amorphous In-Ga-Zn-O (In:Ga:Zn = 2:1:3), O atom (bonded to 1 In and 3 Zn; 3.44 Å from the defect) at an O vacancy with one H 2.6 Å away (charge -1; as H on metal; the missing O was bonded to 3 In and 1 Zn; the metals nearest to the vacant site are In at 1.8 Å, Zn at 2.3 Å, In at 2.3 Å, In at 2.6 Å and Zn at 2.8 Å) by DFT (r2SCAN) (remark: not checked against measurements; a learned potential made the glass; it may ionize in a larger cell; metals trap two of the electrons, and in HSE06 such forms are almost never as stable as charge +1; without the cell's charged background, about 0.2 eV higher per unit of positive charge; with the core hole its sign may differ) -> initial-state O 1s core-level binding energy shift relative to the O average in the defect-free film 0.49 eV, O 1s binding energy shift in the initial-state approximation, relative to the same atom without the defect 0.26 eV
ordered inverse spinel Zn2SnO4 (P4122, tetragonal), Co on the Sn site by hybrid DFT (HSE06) (remark: a charge may not be stable; this method missed its lab check on levels) -> zero-phonon transition energy for electron capture by the q = 0 defect 1.72 eV, Franck–Condon shift for electron capture at charge 0 0.68 eV, average vibrational quantum for electron capture by a centre of charge 0 68 meV, Huang–Rhys factor (lower bound) for electron capture in the 0 charge state 10.0, classical barrier for nonradiative electron capture in the 0 charge state 0.39 eV, emission peak energy for radiative electron capture in charge state 0 1.04 eV
α-cristobalite SiO2(101) with 4.9 single silanols per nm², reaction O-AlMe(OiPr)* + NH3 → O-AlMe(NH2)* + iPrOH (co-reactant's ligand exchange; following O-H* + AlMe2(OiPr) → O-AlMe(OiPr)* + CH4; the grafted Al is bonded to one O and one OH of the surface), 1.63 nm² cell by transition-state theory on HSE06-D3(BJ)//r2SCAN+rVV10 (remark: r2SCAN+rVV10 missed its lab check on barriers) -> lg(k/s⁻¹) for passage over the barrier from the adsorbed state at 400 °C 7.7
beta-SiC, Zn on the Si site, net spin 3 μB at charge +1 and 2 μB at charge 0 by hybrid DFT (HSE06) (remark: the carrier changes its orbital on the way; such barriers missed their lab check, and real ones can be far lower) -> E_b (Marcus), electron capture, q = +1 2.01 eV, E_b (Marcus), hole capture, q = 0 0.00 eV
Al2O3(0001) (α phase, hydroxylated, terminal OH: 5.1 nm⁻², bridging OH: 5.1 nm⁻²), surface O atom (bonded to 3 Al; 2.4 Å below the adsorbate-free surface's top heavy atom) beside reacted HCl (split into Cl (with no bond to the surface) and H (on O)), coverage 0.73 per nm² by r2SCAN ΔSCF on r2SCAN+rVV10 geometries (remark: its lab check passed, but had no case like this; other products may be lower) -> BE(O 1s) relative to E_vac of the surface prior to adsorption (single-line experimental calibration) 536.18 eV, binding energy offset of the oxygen 1s photoemission peak from the substrate's own peak -0.35 eV, O 1s BE shift from the substrate line (initial-state part only) -0.67 eV, ΔBE_final(O 1s) vs. substrate peak 0.32 eV
bare Rh(111), Cl atom (bonded to W) of intact adsorbed WOCl4, coverage 1.01 per nm² by r2SCAN ΔSCF on r2SCAN+rVV10 geometries (remark: its lab check passed, but had no case like this; partly dissociated, with a bond stretched by over 18%; at best metastable, as a reacted form is lower; a charge-transfer final state, so the main line may lie higher) -> Cl 2p3/2 binding energy (referenced to the Fermi level, calibrated to one measured line) 197.99 eV
trigonal Ni2Al3 (P-3m1, trigonal), vacancy-mediated migration of Li, on Al's site, paired with a vacancy of Al by DFT (r2SCAN) -> q_Bader(Li) at the transition state 0.83 e, μ(Li) at the transition state 0 μB, V_rel (saddle point) -1.9 Å3, shortest Li-Ni interatomic distance at the saddle point 2.46 angstrom, shortest Li-Al interatomic distance at the saddle point 2.67 angstrom
cubic CoAl (Pm-3m, cubic), under a constant hydrostatic tension of 2 GPa, in tension along [111], other stresses relaxed, stress and strain counted from the hydrostatic state by DFT (r2SCAN) (remark: run without spin, though a magnetic state lies lower at the highest stress) -> min. Co-Al distance at max. stress (neighbors defined at zero strain) 2.44 angstrom, maximum Co–Al bond length at peak stress (bonds as defined in the unstrained crystal) 3.06 angstrom, shortest interatomic distance d(Co–Co) at the highest stress for pairs that were neighbours before straining 3.01 angstrom, longest Co–Co bond length at peak stress (bonds as defined in the unstrained crystal) 3.01 angstrom, shortest interatomic distance d(Al–Al) at the highest stress for pairs that were neighbours before straining 3.01 angstrom, longest Al–Al bond length at peak stress (bonds as defined in the unstrained crystal) 3.01 angstrom
monoclinic HfO2 (P21/c), Ca on Hf's site next to interstitial F, net spin 1 μB at charge -2 and 0 μB at charge -3, in a metastable form at charge -3 by HSE06 + one-dimensional multiphonon theory (remark: one charge is never the lowest (negative U); the host also self-traps holes; from an extrapolated curve; other routes probably dominate; near or past the s-wave limit, so it only shows fast capture; depends on where the coupling is taken; such values missed their lab check badly, and real capture can be far faster) -> direct non-radiative multiphonon capture cross-section for holes at 300 K, defect initially in charge state -3 7.1e-15 cm², direct non-radiative multiphonon capture cross-section for holes at 150 K, defect initially in charge state -3 5.5e-15 cm², direct non-radiative multiphonon capture cross-section for holes at 450 K, defect initially in charge state -3 1e-14 cm², hole capture coefficient C_p at 300 K by direct multiphonon capture, initial charge state -3 4.7e-08 cm³/s, activation energy of the hole capture cross section near 300 K for charge state -3 0.02 eV
homogeneous gas-phase protolytic reaction between SnClI and HI producing SnI2 and HCl by transition-state theory with Eckart tunneling on ωB97M-V//ωB97X-D3(BJ) (remark: this method missed its lab check on rates; overstated, as the saddle lies below the reactants) -> log10 rate constant (cm3 molecule-1 s-1, 100 °C, high-P limit) -13.4, log10 rate constant (cm3 molecule-1 s-1, 200 °C, high-P limit) -13.4, log10 rate constant (cm3 molecule-1 s-1, 300 °C, high-P limit) -13.4, log10 rate constant (cm3 molecule-1 s-1, 400 °C, high-P limit) -13.4
gaseous WCl5(OSiMe3)⁻, doublet, anion of: pentachloro(trimethylsiloxo)tungsten by ωB97X-D3(BJ) -> shortest distance from the central tungsten atom to a ligand chlorine atom 2.333 angstrom, maximum centre-to-ligand W–Cl distance 2.391 angstrom, W-O internuclear distance 1.824 angstrom, smallest angle subtended at tungsten by two bonded chlorine atoms 87 deg, θ_max(Cl–W–Cl) 179 deg, minimum bond angle θ(Cl–W–O) 88 deg
zincblende GaAs (F-43m, cubic), Co interstitial, charge +1, spin 1, about Td symmetry by hybrid DFT (HSE06) -> spin population summed over all As atoms 0.03 electrons, spin population summed over all Co atoms 1.90 electrons, spin population summed over all Ga atoms 0.07 electrons
N abstraction from N2O* to give NO* and N* on Mo(110) bearing 1.7 PhEt per nm², 1.75 nm² cell, PhEt: ethylbenzene by rev-vdW-DF2 (remark: this method missed its lab check on clean surfaces' barriers; the search may have missed a lower arrangement of the layer) -> reverse activation energy relative to the separately adsorbed products 2.65 eV, transition-state energy referenced to the vapor-phase reactant -2.49 eV
Si(100)-(2×1), with one H on each dimer atom, band of the Hf-N stretch of N bonded to two C and Hf (mixed with the rock of CH3 bonded to N; symmetric N-C stretch of CH3 bonded to N; 2 modes per cell) at the reacting site after the step Si-H* + HfCp(NMe2)3 → Si-Hf(C5H5)(NMe2)2* + HNMe2, 1.2 nm² cell by rev-vdW-DF2 (remark: not checked against measurements; the product may have lower forms) -> integrated IR absorption intensity per cell, polarised along the surface normal 0.6 km/mol
product adduct in the gas-phase ligand-exchange reaction of BH2CH3 with SiH4 to give BH3 and SiH3CH3, singlet by PBE0-D3(BJ)//ωB97X-D3(BJ) (remark: not checked against measurements) -> enthalpy relative to the separated reactants at 298 K -52.1 kJ/mol
LaF3(0001) facet, ligand transfer F* + TaCl5 → Cl* + TaFCl4, which hands Cl to a top La atom (originally bonded to 9 F), 1.33 nm² cell by rev-vdW-DF2//r2SCAN+rVV10 (remark: r2SCAN+rVV10 missed its lab check on barriers; a higher saddle may lie on the way; a lower path may exist; other bonds change too; the saddle may be that of another motion) -> energy barrier from the adsorbed state 0.61 eV, transition-state energy relative to the separated reactants -0.93 eV, backward barrier from the adsorbed product state 1.06 eV, E_a,overall (largest rise from any state to a later one, incl. desorption) 1.61 eV
β-Si3N4(0001) with 6.0 F and 6.0 NH per nm², ligand transfer F* + Hacac → acac* + HF, which hands acac to a top Si atom (originally bonded to 3 N and 1 F), 1.50 nm² cell by rev-vdW-DF2//r2SCAN+rVV10 (remark: not checked against measurements) -> E_ads before reaction (negative = bound) -0.46 eV, reaction energy ΔE = E(separated products) − E(separated reactants) 0.61 eV, reaction energy before product desorption, relative to the separated reactants 0.39 eV, product desorption energy 0.22 eV
amorphous In-Ga-Zn-O (In:Ga:Zn = 1:4:1), O atom (bonded to 1 In and 2 Ga; 2.93 Å from the defect) at an O vacancy (charge 0; the missing O was bonded to 1 In, 2 Ga and 1 Zn; nearest metals Ga at 1.5 Å, Zn at 1.7 Å, Ga at 2.3 Å, In at 2.3 Å and Ga at 3.5 Å) by LAK on r2SCAN geometries (remark: such values missed their lab check; a learned potential made the glass) -> oxygen-17 quadrupolar coupling C_Q 5.34 MHz
CaF2(111) facet, reaction Ca(C2H5)* + F* → Ca vacancy + CaF(C2H5)(g) at a top Ca atom (originally bonded to 7 F), 1.52 nm² cell by rev-vdW-DF2//r2SCAN+rVV10 (remark: not checked against measurements) -> desorption energy of the volatile etch product 5.50 eV
amorphous oxide of Ga and Zn in the atomic ratio 1:1, Ga atom (bonded to 3 O and 1 H; to 4 O without the defect; 1.80 Å from the defect) at an O vacancy holding two H (charge +2; as one H on metal and a hydroxyl; the missing O was bonded to 2 Ga and 1 Zn; nearest metals Ga at 1.9 Å, Ga at 1.9 Å, Ga at 3.5 Å, Zn at 3.8 Å and Ga at 3.8 Å) by DFT (r2SCAN) (remark: not checked against measurements; a learned potential made the glass; includes a lasting rearrangement of the glass; without the cell's charged background, about 0.2 eV higher per unit of positive charge; with the core hole its sign may differ) -> initial-state Ga 1s core-level binding energy shift relative to the Ga average in the defect-free film 0.92 eV, Ga 1s binding energy shift in the initial-state approximation, relative to the same atom without the defect 0.71 eV
cubic Nb (Im-3m, cubic), Ag impurity by optB86b-vdW on r2SCAN geometries (remark: the same calculation in r2SCAN missed its lab check on differences between solutes) -> activation energy for vacancy-mediated diffusion at equilibrium, referenced to the most stable site 3.46 eV
adlayer of dmap on Al/Cu-terminated θ-CuAl2(101), 1.88 nm² cell, dmap: 1-dimethylamino-2-propoxide by rev-vdW-DF2 (remark: not checked against measurements; the surface itself rearranges; a forced packing, past saturation) -> mean energy of formation per adspecies at a surface density of 4.8 nm⁻², relative to CH4, H2O, NH3 and H2 gases 3.62 eV
Ti2CN (I41/amd), Ga on C's site, an ordered alloy by optB86b-vdW on r2SCAN geometries (remark: not checked against measurements) -> Ga impurity formation energy, referenced to bulk Ga and diamond 4.83 eV
solid C16H36N2O2Sb2 (SMILES CC(C)(C)[O][Sb]12=[Sb]([O]C(C)(C)C)([N]1C(C)(C)C)[N]2C(C)(C)C), molecular crystal, space group P21/c, 2 formula units per primitive cell by rev-vdW-DF2 -> mass density 1.639 g cm⁻³, unit cell dimension along the unique axis 8.701 angstrom, lowest zone-centre optical phonon wavenumber 16 1/cm